{"compound": "m-hafnium dioxide", "system": "Si at the Hf position next to N in an interstitial position, charge 0, spin 1/2, about C1 symmetry, nucleus: Hf with 7 O at 2.03 to 2.36 Å and 1 N at 2.77 Å, 2.77 Å from the atom with the most spin", "method": "r2SCAN on HSE06 geometries", "remark": "this charge is never the stable one", "net spin on the atom (in its Voronoi cell) [electrons]": 0.014}
{"compound": "diamond cubic elemental silicon", "system": "Ge at a substitutional site next to Zn at a substitutional site, charge 0, spin 1, about Cs symmetry, nucleus: Si with 3 Si at 2.33 to 2.35 Å and 1 Zn at 2.44 Å, 3.92 Å from the atom with the most spin, mean of 2 alike", "method": "DD-PBE0 on HSE06 geometries", "remark": "the ground state is unsure", "net spin on the atom (in its Voronoi cell) [electrons]": 0.193}
{"compound": "4H-SiC", "space_group": "P63mc", "system": "Ti on Si's site next to a vacancy of C, 4H polytype, charge -1, spin 1/2, on the hexagonal site of C and the quasi-cubic site of Si, about Cs symmetry, nucleus: C with 4 Si at 1.86 to 1.89 Å, 3.61 Å from the atom with the most spin, mean of 2 alike", "method": "r2SCAN on HSE06 geometries", "net spin on the atom (in its Voronoi cell) [electrons]": 0.014}
{"compound": "alpha-quartz silicon(IV) oxide", "system": "Tc at the Si position, charge +2, spin 1/2, about C2 symmetry, nucleus: Tc with 4 O at 1.74 to 1.75 Å, part of the defect and with the most spin", "method": "HSE", "net spin on the atom (in its Voronoi cell) [electrons]": 0.659, "net s spin on the atom (in its PAW sphere) [electrons]": 0.004, "net p spin on the atom (in its PAW sphere) [electrons]": -0.005, "net d spin on the atom (in its PAW sphere) [electrons]": 0.648, "net f spin on the atom (in its PAW sphere) [electrons]": -0.001}